DFT results

diffusion of the Mo vacancy along the coincidence interface of tetragonal MoSi2(110) with Si-terminated 3C-SiC(111), 4:9 coincidence cell, rotation angle 0.1°, SiC strained by -2% and -2.3%
functional: RPBE
remark: the same calculation in r2SCAN missed its lab check; an idealized interface; may depend on the cell's width
defect formation energy at the boundary minus that of the same defect in bulk MoSi2: -1.38 eV

diffusion of the Mo vacancy along the coincidence interface of tetragonal MoSi2(110) with Ru(0001), matched at 7:19 surface cells, rotated by 4.2°, Ru strained by 1.6% and 1.3%
functional: RPBE
remark: the same calculation in r2SCAN missed its lab check; an idealized interface
defect formation energy at the boundary minus that of the same defect in bulk MoSi2: -1.53 eV

diffusion of the Si self-interstitial along the coincidence interface of tetragonal MoSi2(110) with N-terminated TiN(111), matched at 4:9 surface cells, rotated by 0.1°, TiN strained by 0.9% and 0.6%
functional: RPBE
remark: the same calculation in r2SCAN missed its lab check; an idealized interface
defect formation energy at the boundary minus that of the same defect in bulk MoSi2: -5.44 eV

diffusion of the Si vacancy along the coincidence interface of tetragonal MoSi2(110) with β-Si3N4(0001), 3:1 coincidence cell, rotation angle 29.9°, Si3N4 strained by 3.1% and 2.8%
functional: DFT (PBEsol)
remark: the same calculation in r2SCAN missed its lab check; an idealized interface
defect formation energy at the boundary minus that of the same defect in bulk MoSi2: -0.49 eV

diffusion of the Si vacancy along the (211) twin boundary in C11b MoSi2
functional: DFT (PBEsol)
remark: not checked against measurements
defect formation energy at the boundary minus that of the same defect in bulk MoSi2: -1.28 eV

diffusion of the Si vacancy along the coincidence interface of tetragonal MoSi2(110) with two sheets of graphene, 4:13 coincidence cell, 13.9° rotation, graphene strained 2.1% and 1.8%
functional: rev-vdW-DF2
remark: the same calculation in r2SCAN missed its lab check; an idealized interface
defect formation energy at the boundary minus that of the same defect in bulk MoSi2: -1.45 eV

diffusion of the Mo self-interstitial along the coincidence interface of tetragonal MoSi2(110) with N-terminated WC-type TaN(0001), 4:9 coincidence cell, rotation angle 0.1°, TaN strained by 2.8% and 2.5%
functional: RPBE
remark: the same calculation in r2SCAN missed its lab check; an idealized interface; not relaxed in its magnetic state
defect formation energy at the boundary minus that of the same defect in bulk MoSi2: -7.88 eV

diffusion of the Si self-interstitial along the coincidence interface of tetragonal MoSi2(110) with bcc Ta(110), matched at 3:7 surface cells, rotated by 24.7°, Ta strained by 1.4% and -3.1%
functional: r2SCAN meta-GGA
remark: this method missed its lab check; an idealized interface
defect formation energy at the boundary minus that of the same defect in bulk MoSi2: -3.87 eV